Simulation summary

| Crystal | Space group | System | experimental value | Method | Remark | Result |
|---|---|---|---|---|---|---|
| Fe2BiO | I4_1/amd | - | - | r²SCAN | - | magnetic moment per atom 0.00 μ_B/atom |
| wurtzite magnesium telluride | - | - | - | a fit to the RPA's screening (on r²SCAN's bands) | - | inverse screening length 1.09 Å⁻¹ |
| BaErAgS3 | C2/m | - | - | r²SCAN with the gap of HSE06, with independent particles | - | k_film(193 nm) 1.42; film refractive index at 193 nm 2.52 |
| CuGa3As2Te2 | P-4m2 | - | - | HSEsol | - | theoretical E_gap 0.93 eV |
| ordered AgGa0.5Al0.5S2 | I-4 | - | - | HSE06 | - | atomic volume 21.6 A^3/atom |
| Ba2HfO4 | I4/mmm | - | - | HSE06 | - | lattice thermal conductivity along the a axis at 300 K from the Boltzmann transport equation with HSE06 4.20 W m-1 K-1; bb component of the lattice thermal conductivity tensor at 300 K (BTE with HSE06 force constants) 4.20 W m-1 K-1; BTE-predicted c-direction phonon thermal conductivity κ_ph at 300 K in HSE06 3.13 W m-1 K-1; MFP below which phonons contribute 50% of κ_lat at 300 K (HSE06, BTE) 18.1 nm; average lattice thermal conductivity without isotope scattering at 300 K from the Boltzmann transport equation using HSE06 3.85 W m-1 K-1; τ_4ph⁻¹/τ_tot⁻¹ for heat-carrying phonons at T = 300 K (HSE06, Boltzmann equation) 17.7 % |
| Sn2SiTe6 | C2/c | - | - | AMSET without the carriers' screening of phonons (r²SCAN's bands fitted to HSE06's, with spin-orbit coupling) | - | POP share of the total hole scattering rate at 600 K (pure crystal) 83 %; AMSET p-type PF_best/PF_worst at 600 K and the optimal doping for the best axis 2.4; AMSET best-axis power factor S²σ at optimal hole doping at 600 K 4.4 μW/(cm K²); hole conductivity σ_p from AMSET (10¹⁹ holes/cm³, 600 K) 19 S/cm; AMSET carrier mobility at a p-type doping level of 10¹⁹ cm⁻³ and T = 600 K 12 cm²/(V s) |
| rock-salt barium oxide | - | - | formation enthalpy -548 kJ/mol (298.15 K) | r²SCAN | - | formation enthalpy -2.76 eV atom⁻¹ |
| Pd4GaSn | Pnma | - | - | r²SCAN | - | G 25 GPa; Young's modulus 69 GPa |
| Gd3CuO6 | P-1 | gap: HSE06, wavelength: 589, thickness: 30 | - | an independent-particle absorption spectrum (r²SCAN+U, shifted to HSE06's gap) | - | theoretical absorption onset offset E_onset − E_g 0.36 eV; refractive index n (λ = 589 nm) 2.48; optical birefringence at 589 nm 0.655 |
| BaCoTeO6 | P312 | gap: own, wavelength: 589, thickness: 500 | - | r²SCAN+U+rVV10 with independent particles and r²SCAN+U+rVV10's gap, at long wavelengths | - | zero-frequency IPA refractive index n(0) 2.24; zero-frequency birefringence at the independent-particle level 0.202 |
| petzite (Ag3AuTe2) | - | (2 1 1) face | - | r²SCAN+rVV10 | perhaps lowered by a distortion | surface energy σ 0.51 J/m2 |
| Sb8S3 | R-3m | - | - | r²SCAN+rVV10 | - | formation enthalpy -0.09 eV atom⁻¹ |
| LaHS | P63/mmc | - | - | r²SCAN | - | formation enthalpy -1.85 eV atom⁻¹ |
| Al4TiO8 | C2/m | - | - | HSE06 | - | theoretical E_gap 4.26 eV |
| Zr32C31 | Pm-3m | - | - | r²SCAN | - | ratio of the second-largest to the largest principal plasma energy 1; solar absorptivity of a planar surface 52 %; T_vis (daylight, 200 nm thick film) 0.00 %; −ε_1/ε_2 at 555 nm 0.00; reflectance (555 nm) 44 %; reflectance contrast between polarisations at 555 nm 0 points |
| Ag2BeSiTe4 | I-4 | - | - | r²SCAN+rVV10, harmonic | - | r2SCAN wavenumber of the lowest Γ-point optical phonon (negative when imaginary) 29 1/cm; highest optical phonon frequency at the Gamma point calculated with r2SCAN without LO/TO splitting 438 1/cm; lowest r2SCAN vibrational frequency among modes that double the unit cell (negative for an imaginary mode) 30 1/cm; frequency of the leading phonon instability in r²SCAN (negative, 0 if no mode is unstable) 0 1/cm; phonon cutoff frequency from r2SCAN 455 1/cm; mode-averaged phonon frequency ω_avg from the r2SCAN meta-GGA 168 1/cm |
| chalcopyrite silver thiogallate | I-42d | - | formation enthalpy -302.8 kJ/mol (298 K, EMF) | r²SCAN | - | formation enthalpy -0.63 eV atom⁻¹ |
| CaPtIn2 | Cmcm | - | - | optB86b-vdW | - | atomic volume 22.5 A^3/atom |
| matlockite-type barium chloride fluoride | - | - | - | rev-vdW-DF2 | - | magnetic moment per atom 0.00 μ_B/atom |
| RbIrS2 | R-3m | (10-17) surface | - | r²SCAN+rVV10 | - | surface energy σ 0.75 J/m2 |
| corundum-type rhodium(III) oxide | - | - | - | r²SCAN | - | atomic volume 10.6 A^3/atom |
| Lu2GeO5 | C2/c | - | - | an optimally tuned hybrid (PBE-based, with a spin-orbit correction) | - | excess of the minimum direct energy gap over E_g as predicted by the optimally tuned hybrid 0.00 eV |
| La6Ga11TaO28(1 1 -1) | C2 | - | - | r²SCAN | perhaps lowered by a distortion | surface energy σ 1.25 J/m2 |
| Cu3(AsO4)2 (copper arsenate) | P-1 | - | - | r²SCAN+U | - | maximum local moment m_max 0.74 Bohr magnetons; magnetization 0.00 T; FM stabilisation energy against the most favourable competing order -13 meV per magnetic atom |
| SrLaMgRuO6 | Pc | - | - | r²SCAN | - | atomic volume 12.2 A^3/atom |
| LaZn2 | Imma | - | - | r²SCAN | - | spread of the SC gap Δ(k) over the FS (r2SCAN, incl. any SOC correction) 30 %; London magnetic penetration depth of the defect-free crystal (r2SCAN plus any SOC correction) 75 nm; clean-limit coherence length (r2SCAN, with any SOC correction) 37 nm; λ⟨ω²⟩ (r2SCAN, with any SOC correction) 119 meV²; ω_ln 9.1 meV |
| KNbSe2 | P6_3/mmc | temperature: 600, doping: 19 | - | r²SCAN | - | Fermi surface complexity factor at an electron concentration of 10¹⁹ cm⁻³ and 600 K 6.0; n-type PF_best/PF_worst at 600 K and the optimal doping for the best axis 1.2; N_v*K* for 10¹⁹ holes/cm³ at T = 600 K 1.3; thermoelectric power factor (PF) anisotropy ratio, best/worst axis, with hole doping optimised for the best axis (T = 600 K) 62.2 |
| Ti8C3N2 | C2/m | - | - | r²SCAN | - | atomic volume 12.0 A^3/atom |
| Ti4SiN2 | Cmcm | - | - | r²SCAN | - | magnetic moment per atom 0.00 μ_B/atom |
| CaAg2SnS4 | P-42m | - | - | r²SCAN | - | density ρ 4.05 g/cm³; energy above the lowest-energy combination of other phases 72 meV/atom; cohesive energy (E_coh) 3.65 eV atom⁻¹ |
| Mo5Ge3(1 0 0) | I4/mcm | - | - | r²SCAN | - | surface energy σ 1.74 J/m2 |